CaRh₆Sb₄ (P6̄m2) by DFT-r2SCAN => real part of the relative permittivity at 633 nm 6.2, imaginary part of the relative permittivity at 633 nm 19
BaMg₂Ga₆ (Immm) by DFT-r2SCAN => real part of the relative permittivity at 633 nm -0.88, imaginary part of the relative permittivity at 633 nm 33
W₃Mn (Pm3̄n) by DFT-r2SCAN => real part of the relative permittivity at 633 nm -5.3, imaginary part of the relative permittivity at 633 nm 35
Sr2PdZn3 (Pmm2) by DFT-r2SCAN => real part of the relative permittivity at 633 nm -11, imaginary part of the relative permittivity at 633 nm 8.1
tetragonal TaRu by DFT-r2SCAN => real part of the relative permittivity at 633 nm 6.9, imaginary part of the relative permittivity at 633 nm 20
La₂Rh₂Ge (C2/c) by DFT-r2SCAN => real part of the relative permittivity at 633 nm 4.1, imaginary part of the relative permittivity at 633 nm 20
BaSrMg2 (P4/mmm) by DFT-r2SCAN => real part of the relative permittivity at 633 nm -2.6, imaginary part of the relative permittivity at 633 nm 11
Sc₂Pd₃Zn (P3̄m1) by DFT-r2SCAN => real part of the relative permittivity at 633 nm -4.6, imaginary part of the relative permittivity at 633 nm 5.5
ZrVAs (I4/mmm) by DFT-r2SCAN => real part of the relative permittivity at 633 nm 3.9, imaginary part of the relative permittivity at 633 nm 25
La₃Rh₂Si₃ (Cmcm) by DFT-r2SCAN => real part of the relative permittivity at 633 nm 4.9, imaginary part of the relative permittivity at 633 nm 18
Ca2Au3Sn (Pmm2) by DFT-r2SCAN => real part of the relative permittivity at 633 nm 0.88, imaginary part of the relative permittivity at 633 nm 12
LaSi₃ (P6₃/mmc) by DFT-r2SCAN => real part of the relative permittivity at 633 nm -0.56, imaginary part of the relative permittivity at 633 nm 26
Pd₂Pt₄Cu₃ (P3m1) by DFT-r2SCAN => real part of the relative permittivity at 633 nm -14, imaginary part of the relative permittivity at 633 nm 17
Sc₂MnSi₂ (P4/mbm) by DFT-r2SCAN => real part of the relative permittivity at 633 nm 5.1, imaginary part of the relative permittivity at 633 nm 14
Ti₃Cu₄In₂ (P3̄m1) by DFT-r2SCAN => real part of the relative permittivity at 633 nm 3.9, imaginary part of the relative permittivity at 633 nm 20
Fe₂IrZn (P4/mmm) by DFT-r2SCAN => real part of the relative permittivity at 633 nm -9.1, imaginary part of the relative permittivity at 633 nm 29
YSc₂Al₂ (P4/mbm) by DFT-r2SCAN => real part of the relative permittivity at 633 nm -3.0, imaginary part of the relative permittivity at 633 nm 11
Ba₂Pd₂Ga (R3̄m) by r2SCAN+rVV10 => real part of the relative permittivity at 633 nm -2.2, imaginary part of the relative permittivity at 633 nm 6.9
Ru3Ga2Ge (Cmmm) by DFT-r2SCAN => real part of the relative permittivity at 633 nm 5.6, imaginary part of the relative permittivity at 633 nm 6.8
BaCuAl (P2₁3) by DFT-r2SCAN => real part of the relative permittivity at 633 nm -5.9, imaginary part of the relative permittivity at 633 nm 20
HfZrPd4In2 (P-6m2) by DFT-r2SCAN => real part of the relative permittivity at 633 nm 11, imaginary part of the relative permittivity at 633 nm 8.9
Hf₄SnAsN₂ (P6̄m2) by DFT-r2SCAN => real part of the relative permittivity at 633 nm 0.37, imaginary part of the relative permittivity at 633 nm 21
Rh2PtZn3 (P-3m1) by DFT-r2SCAN => real part of the relative permittivity at 633 nm -1.8, imaginary part of the relative permittivity at 633 nm 19
Cu₅SeS₂ (I4/mmm) by r2SCAN+rVV10 => real part of the relative permittivity at 633 nm 10, imaginary part of the relative permittivity at 633 nm 6.0